Calculated properties

[r²SCAN] W_Ti substitutional defect at the (131) twin boundary in C54-type TiSi2, in place of one titanium atom 2.6 Å off the boundary plane, one impurity atom per 0.73 nm², indexed with a < b < c (remark: not checked against measurements): E_seg relative to a substitutional site in bulk TiSi2 (negative if bound) = 0.32 eV